Simulation summary

| Crystal | Space group | Functional | Remark | Result |
|---|---|---|---|---|
| KZn4SnAs2 | R-3m | PBEsol | - | volume 22.3 Å³/atom |
| Ba3Nb16O23 | Cmmm | r²SCAN | - | share of sunlight that a flat surface absorbs 60 %; transmittance of daylight through a film 200 nm thick 0.0 %; ratio of the second-greatest to the greatest of the three principal plasma energies 0.79; reflectance at 555 nm 39 %; plasmonic quality −ε1/ε2 at 555 nm 0.00; contrast of the reflectance between polarisations at 555 nm 6 points |
| NaCoSe$_{2}$ (sodium cobalt selenide) | P$\bar{3}$m1 | r²SCAN | without LO-TO splitting | top optical phonon 276 cm-1 |
| Pb$_{6}$O$_{10}$B$_{3}$F | Pbcm | HSE06 | - | computed band gap 3.85 eV |
| ZrIrSi (zirconium iridium silicide) | Pnma | r²SCAN | - | volume 16.0 Å³/atom |
| SrLuOsH$_{7}$ (strontium lutetium osmium hydride) | P3m1 | HSE06 | - | computed least direct gap 3.93 eV; computed band gap with spin-orbit coupling 3.65 eV |
| InTaS$_{2}$ (indium tantalum sulfide) | P$\bar{6}$m2 | isotropic Eliashberg theory in r2SCAN | - | superconducting temperature by isotropic Eliashberg theory 1.2 K |
| YAuO$_{2}$ (yttrium gold oxide) | R$\bar{3}$m | HSE06 | - | static permittivity 10.6 |